Computed values

* gas-phase dissociative electron attachment e⁻ + NbCl5(NCMe) → NbCl5⁻ + MeCN, NCMe: acetonitrile: r²SCAN-D4//ωB97X-D3(BJ) (remark: not checked against measurements) thermodynamic threshold energy at 0 K -2.21 eV
* GaSb (space group F-43m), recoiling Ga atom, bonded to 4 Sb, 144-atom cell at 0 K, kicked about 3° off [110], 38° from pointing at a bonded neighbour, on a line that passes 0.2 Å from the Ga atom 4.3 Å ahead, one trajectory after a recoil of 8.29 eV: r²SCAN molecular dynamics PKA kinetic energy at t = 653.85 fs 0.06 eV, PKA kinetic energy at t = 976.35 fs 0.07 eV
* amorphous In-Zn oxide (In:Zn = 2:1), In atom (bonded to 4 O; to 5 O without the defect; 2.56 Å from the defect) at an O vacancy (charge +2; the missing O was bonded to 3 In and 1 Zn; nearest metals In at 2.0 Å, Zn at 2.4 Å, In at 2.5 Å, In at 2.6 Å and Zn at 3.2 Å): r²SCAN (remark: not checked against measurements; a learned potential made the glass; without the cell's charged background, about 0.2 eV higher per unit of positive charge; with the core hole its sign may differ) initial-state In 1s binding energy relative to the average for indium in the defect-free film 0.38 eV, ΔE_B(In 1s, initial state) with respect to the same site in the defect-free cell 0.23 eV
* Ir thermal ALD (Ir(EtCp)(COD)/purge/O3/purge/H2/purge) on Ir(211), doses: 10 Pa for 2 s then 100 Pa for 10 s then 100 Pa for 10 s, with 5 s purges, cod: 1,5-cyclooctadiene: a mean-field microkinetic model on r²SCAN+rVV10//rev-vdW-DF2 (worse than guessing on published processes) (remark: this model missed its lab check; every site acts as a step edge in the model; the precursor already loosens a ligand as it lands; the model has no sink for the precursor's carbon, so any that stays limits growth; self-limited growth) net per-cycle Ir growth at 400 °C 1.4 atoms/nm²
* baddeleyite-type HfO2, defect pair of an Al dopant on a Hf site and a Zr dopant on a Hf site (AlHf–ZrHf), charge 0, spin 1/2, about C1 symmetry, nucleus: Hf with 7 O at 2.02 to 2.29 Å, 2.29 Å from the atom with the most spin: DD-PBE0 on HSE06 geometries (remark: a lower, rearranged state exists) Voronoi atomic spin population ρ -0.010 electrons
* clean Al(111) single-crystal surface, ordered monolayer of the alkyne C6H10 (R-C≡CH → RCC* + ½ H2, R = butyl), 3.63 molecules/nm², 1 per cell: optB88-vdW on rev-vdW-DF2 geometries (remark: this kind of calculation missed its lab check; such changes were mostly too negative; noisy by about 0.05 eV; a thicker slab binds a little more weakly) WF shift vs. uncoated substrate -1.07 eV
* aqueous cleavage of the Si-Si bond of SiF3-SiH2CH3 (a cluster model of carbon-doped silicon) by HF, 1 M etchant, 3 more waters treated explicitly, associative channel: B3LYP-D4/C-PCM (remark: this method missed its lab check) Gibbs free energy increase at 25 °C between the two points that define the ωB97M-V barrier 139.4 kJ mol⁻¹
* Si dangling bond with one back bond each to Ge, O and Si near the SiO2/Si0.5Ge0.5(001) interface (Si0.5Ge0.5 strained to Si), 0.7 Å into the Si0.5Ge0.5 from interface 2, total charge 0, reaction: Si• + HF → Si-F + H: r²SCAN (remark: one path at one site in one model; the released atom ends up bonded, not free; an end point may not be fully relaxed; more than one step, with one saddle converged; not checked against measurements) ΔE_TS vs. DB⁰ + HF(g) 0.48 eV
* Mg1 O1, defect pair of a Ga dopant on a Mg site and the H interstitial (Ga_Mg–H_i), charge +1, spin 1/2, about C4v symmetry, nucleus: O with 1 Ga at 1.85 Å and 5 Mg at 2.11 to 2.17 Å, 3.55 Å from the atom with the most spin: r²SCAN on HSE06 geometries (remark: this charge is never the stable one; in a test radical the isotropic part was over 25% off the all-electron value) ¹⁷O Fermi contact term -6.42 MHz, axial component of the ¹⁷O hyperfine tensor, (A∥ − A_iso)/2 -1.31 MHz
* α-cristobalite SiO2(101) with 4.9 single silanols per nm², band of the antisymmetric N-C stretch of CH3 bonded to N (mixed with the rock of CH3 bonded to N; the 3rd highest in wavenumber of 3 such; one mode per cell) at the reacting site after the step Hf-O-H* + SiH(NMe2)3 → Hf-O-SiH(NMe2)2* + HNMe2 (earlier: HfCl4 binds at O-H and loses Cl as HCl, then H2O replaces the grafted group's Cl with OH, releasing HCl (three times)), 1.6 nm² cell: rev-vdW-DF2 (remark: the product may have lower forms) mean length of the bonds involved in the stretch 1.479 Å
* Rh_i in a-SiBCN:H (8% H), q = 0, average of the lowest-energy sites of the cells: DD-PBE0 on r²SCAN geometries (remark: not checked against measurements; the glass is a bond-switching model; the guest binds to a flaw of the glass in some cells; the glass settled further in some cells; charge or spin leaves the guest in some cells) E_sol (ref. free Rh atom) -4.20 eV
* amorphous Ga-Zn oxide (Ga:Zn = 2:1), O atom (neighbours Ga at 1.81 Å (which has 4 O), Ga at 1.87 Å (4 O), Ga at 1.95 Å (5 O); 3.78 Å from the defect) at an O vacancy holding one H (charge -1; as H on metal; the missing O was bonded to 2 Ga and 1 Zn; nearest metals Zn at 1.8 Å, Ga at 1.8 Å, Ga at 2.4 Å, Ga at 3.0 Å and Ga at 3.2 Å): r²SCAN (remark: such values missed their lab check; a learned potential made the glass; it may ionize in a larger cell; metals trap two of the electrons) ¹⁷O quadrupole coupling constant (C_Q) 4.58 MHz, asymmetry parameter η of the electric field gradient tensor 0.68
* GaAl3P4 (space group P-43m), Hf on Al's site, an ordered alloy: HSE06 nearest-neighbour Hf–P distance, charge state +1 2.51 Å, Hf off-site displacement, q = +1 0.01 Å, nearest-neighbour Hf–P distance, charge state 0 2.52 Å, Hf off-site displacement, q = 0 0.01 Å
* amorphous indium gallium oxide with an atomic In:Ga ratio of 3:1, In atom (bonded to 5 O; 3.55 Å from the defect) at interstitial H (charge -1; as a hydroxyl; nearest metals In at 2.5 Å, In at 2.6 Å, In at 2.8 Å, In at 3.0 Å and In at 3.3 Å): LAK on r²SCAN geometries (remark: such values missed their lab check, which had only other elements; a learned potential made the glass; it may ionize in a larger cell; metals trap two of the electrons, and in HSE06 such forms are almost never as stable as charge +1) indium-115 quadrupolar coupling C_Q -251 MHz
* the gas-phase dissociative ionization e⁻ + MoCl5(SH) → MoCl4(SH) + Cl⁺ + 2 e⁻: CCSD(T)//ωB97X-D3(BJ) (remark: not checked against measurements; some of this molecule's thresholds have a large triples correction) thermodynamic threshold energy at 0 K 14.04 eV
* amorphous indium zinc oxide with an atomic In:Zn ratio of 1:5, O atom (bonded to 4 Zn; 3.86 Å from the defect) at an O vacancy with one H 3.5 Å away (charge -1; as H on metal; the missing O was bonded to 1 In and 3 Zn; the metals nearest to the vacant site are In at 1.6 Å, Zn at 1.9 Å, Zn at 2.6 Å, Zn at 2.6 Å and Zn at 3.0 Å): r²SCAN (remark: such values missed their lab check; a learned potential made the glass; metals trap two of the electrons, and in HSE06 such forms are almost never as stable as charge +1; includes a lasting rearrangement of the glass) ¹⁷O quadrupole coupling constant (C_Q) 1.39 MHz, asymmetry parameter η of the electric field gradient tensor 0.58